Calculated properties

We ran DFT-HSE06 on palmierite-type V2Sr3O8 and found that its formation enthalpy is -2.95 eV atom⁻¹.

We ran r²SCAN+rVV10 on Sr3P2 (I-42d) and found that its formation enthalpy is -1.27 eV atom⁻¹. When Sr3P2 (phase not stated) is measured, the formation enthalpy is -1.32 eV/atom (298 K).

When Bi6PbO12(001) (P-1) is calculated with DFT-r2SCAN, the specific surface energy is 0.26 J m⁻².

We ran r²SCAN, harmonic on OsIr2Te6 (Pnma) (element: Te) and found that its 1D u_rms(Te) at 298 K (r2SCAN) is 0.065 Å.

When Pt2NaSi2 (I4/mmm) is calculated with DFT (LDA), the D_calc is 9.18 g/cc, the energy relative to competing phases is 117 meV per atom and the electronic density of states at the Fermi level N(EF) is 0.33 per eV per atom.

We ran DFT-r2SCAN on LiGeB6 (Cmce) and found that its formation enthalpy is -0.19 eV atom⁻¹.

We ran Boltzmann equation in r²SCAN+rVV10 on SbAsTe3 (Pnma) and found that its Wigner coherence term as a fraction of the total lattice thermal conductivity at 300 K (r2SCAN, Boltzmann transport) is 18.23 %, its average phonon linewidth-to-frequency ratio at 300 K from the Boltzmann transport equation with r2SCAN is 4.06 % and its mean κ_lat at T = 300 K obtained by solving the phonon Boltzmann equation with r2SCAN force constants is 0.82 W/(m·K).

We ran r²SCAN+rVV10 on Al2ScLi (P4/mmm) and found that its net magnetization is 0.00 Bohr magnetons per atom.